Calculated properties

1. amorphous Ga₂O₃ (a-Ga₂O₃), Ga atom (bonded to 5 O; 1.92 Å from the defect) at an O vacancy (charge +2; the missing O was bonded to 3 Ga; nearest metals Ga at 1.9 Å, Ga at 2.1 Å, Ga at 2.3 Å, Ga at 3.0 Å and Ga at 3.1 Å): r²SCAN (remark: such values missed their lab check; a learned potential made the glass; includes a lasting rearrangement of the glass) ⁷¹Ga quadrupole coupling C_Q (eQV_zz/h) 17.2 MHz, electric field gradient asymmetry parameter 0.09
2. aqueous half-reaction [Cu(CH3S)(H2O)4]⁺ + e⁻ ⇌ [Cu(CH3S)(H2O)2] + 2 H2O, ligand, in any protonation state: methanethiolate: r²SCAN-D4/SMD//B3LYP-D4 with 12 explicit outer waters (remark: the method's mean absolute error on like measurements is 0.30 V; a structure keeps a stray imaginary mode) standard-state reduction potential referenced to SHE 0.10 V
3. amorphous indium-zinc oxide (1:5 In:Zn), In atom (neighbours O at 2.08, 2.12, 2.15, 2.17, 2.33 and 2.46 Å; nearest metal Zn at 2.97 Å; 5.21 Å from the defect) at an O vacancy (charge +1; the missing O was bonded to 4 Zn; nearest metals Zn at 1.8 Å, Zn at 1.9 Å, Zn at 2.0 Å, Zn at 2.5 Å and Zn at 3.2 Å): r²SCAN (remark: not checked against measurements; a learned potential made the glass; this method's Ga and In couplings were 30 to 70% too small in two measured radicals; the isotropic part lacks core polarization; this form is never the stable one in HSE06) isotropic hyperfine interaction with the indium-115 nucleus 21.7 MHz, principal value of A(¹¹⁵In) with the smallest magnitude 19.6 MHz, principal ¹¹⁵In hyperfine coupling constant of intermediate magnitude 19.8 MHz, ¹¹⁵In hyperfine coupling tensor principal component (largest in magnitude) 25.8 MHz
4. subsurface H_i below the stepped Ir(211) surface, 1.4 × 10¹⁴ H atoms/cm², most stable position in the 2.15–4.3 Å depth range: rev-vdW-DF2 vertical position of H above the clean surface's outermost atoms -3.77 Å, shortest H–Ir distance 1.94 Å, atoms-in-molecules (AIM) charge of hydrogen 0.01 e